DFT results

Crystal; Space group; Theory; DOS near EF (about ±0.4 eV) [states/eV per atom]
C3 Ge3 Pb1 Si5; No. 156; GGA-PBE; 0.112